{"compound": "wurtzite AlN doped with Sc (33.3% of all cation sites), with the dopants restricted to alternating c-planes", "system": "zero stress, Al32Sc16N48 supercell, homogeneous polarization switching via the layered hexagonal phase", "method": "LDA", "remark": "the same calculation in r2SCAN+rVV10 missed its lab check; real films switch at far lower fields", "forward-switching intrinsic E_c, from the steepest gradient of the energy–polarization path [MV/cm]": 11.9, "backward-switching intrinsic E_c, from the steepest gradient of the energy–polarization path [MV/cm]": 11.8}
{"compound": "α-aluminum oxide", "system": "Nb at the Al position (Nb_Al), defect density 1e20 cm-3, -1 charge state, 3 unpaired spins, electron-phonon scattering not included", "method": "PBEsol (partly with r²SCAN force constants) + T-matrix and Boltzmann transport", "remark": "the same calculation in r2SCAN missed its lab check on dopants that give free carriers; leaves out scattering by the defect's spin or reorientation", "mean phonon-defect scattering rate at 2 THz (mass perturbation only) [ns⁻¹]": 0.61, "mean phonon-defect scattering rate at 3 THz (mass perturbation only) [ns⁻¹]": 4.7, "mean phonon-defect scattering rate at 4 THz (mass perturbation only) [ns⁻¹]": 32, "mean phonon-defect scattering rate at 6 THz (mass perturbation only) [ns⁻¹]": 170, "mean phonon-defect scattering rate at 8 THz (mass perturbation only) [ns⁻¹]": 76, "mean phonon-defect scattering rate at 12 THz (mass perturbation only) [ns⁻¹]": 37}